Computed values

Crystal & Symmetry & System & Functional & Remark & Isotropic ²⁹Si hyperfine coupling a [MHz] & Axial ²⁹Si hyperfine coupling b (A∥ = a + 2b) [MHz] \\
\hline
diamond cubic Si & Fd-3m & Pt on Si's site, charge +1, spin 1/2, about C3v symmetry, nucleus: Si with 4 Si at 2.35 to 2.37 Å, 7.79 Å from the atom with the most spin, mean of 3 alike & r²SCAN on HSE06 geometries & the isotropic part lacks core polarization & -11.7 & -2.08 \\